First-principles data

gas-phase ion-pair formation e⁻ + W(vinyl)Cl5 → W(vinyl)Cl4⁺ + Cl⁻ + e⁻ by ωB97M-V//ωB97X-D3(BJ) (remark: not checked against measurements) -> thermodynamic energy threshold E_thr at 0 K 6.44 eV
fragmentation of an isolated Zr(SH)3 molecule into Zr(SH)2⁻ and SH upon electron attachment by r²SCAN-D4//ωB97X-D3(BJ) (remark: not checked against measurements) -> thermodynamic energy threshold E_thr at 0 K 2.72 eV